DFT results

1. RbZn2BO3Cl2 in R32, No. 155: HSE total magnetic moment per atom 0.0 μB per atom
2. Ru2Y2Si2C in C2/m, No. 12: r²SCAN total magnetic moment per atom 0.0 μB per atom
3. BiBaKO4 in I4mm, No. 107: r2SCAN+rVV10 total magnetic moment per atom 0.0 μB per atom
4. Ga5Ba6N in R-3c, No. 167: r²SCAN total magnetic moment per atom 0.0 μB per atom